{"formula": "CuAl3", "sg": "P4/mmm", "xc": "PBE", "lowest optical phonon at the zone centre (negative if imaginary) [cm⁻¹]": 85.89}